Calculated properties

When Ga2SrAs2O7 in Pnma is calculated with HSE06 hybrid DFT, the calculated Eg (direct) is 4.55 eV and the calculated band gap including spin-orbit coupling is 4.44 eV.
When Sr3TeO6 in P21/c is calculated with HSE06 hybrid DFT, the calculated Eg (direct) is 5.33 eV and the calculated band gap including spin-orbit coupling is 5.15 eV.